Simulation summary

Task: estimate the DFT (r2SCAN) result for tetragonal intermetallic Mn₈Co (space group I4/mmm, tetragonal).
Answer: resistivity times mean free path along worst axis 13.9 ×10⁻¹⁶ Ω m²

Q: What does DFT (r2SCAN) give for orthorhombic intermetallic CaLaRhPd (space group Amm2, orthorhombic)?
A: The resistivity times mean free path along worst axis is 110 ×10⁻¹⁶ Ω m².

Q: What does DFT (r2SCAN) give for tetragonal intermetallic GdCdSn₂ (space group P4/mmm, tetragonal)?
A: The resistivity times mean free path along worst axis is 16.6 ×10⁻¹⁶ Ω m².

Q: What does DFT (r2SCAN) give for orthorhombic Hf₂Rh₅Sb (hafnium rhodium antimonide) (space group Pbam, orthorhombic)?
A: The resistivity times mean free path along worst axis is 285 ×10⁻¹⁶ Ω m².